Simulation summary

1. Mo₂P₃ (C2/m, monoclinic): DFT (LDA) (remark: doubtful: it includes the strain energy of another functional's geometry) ΔH_f -0.59 eV atom⁻¹
2. Ti₂Se₃ (R3̄c, rhombohedral): MACE-MPA-0 (machine-learned potential) ΔH_f -1.12 eV atom⁻¹
3. HfZr2N (Cmc21): DFT (r2SCAN) ΔH_f -1.04 eV atom⁻¹
4. Ca₈Pd₆CuAg (Fmm2, orthorhombic): PET-OMAD-S (machine-learned potential) ΔH_f -0.53 eV atom⁻¹
5. ZrSn₂S₄Se₂ (C2/m, monoclinic): BEEF-vdW (remark: doubtful: it includes the strain energy of another functional's geometry) ΔH_f -0.74 eV atom⁻¹
6. Ru₄CoAu₄ (I4/mmm, tetragonal): MACE-MPA-0 (machine-learned potential) ΔH_f 0.35 eV atom⁻¹
7. Ga₄Al₂N₃AsP₂ (R3, rhombohedral): DFT (r2SCAN) ΔH_f -0.47 eV atom⁻¹
8. RbCrI₃ (C2/m, monoclinic): hybrid DFT (HSE06) ΔH_f -1.19 eV atom⁻¹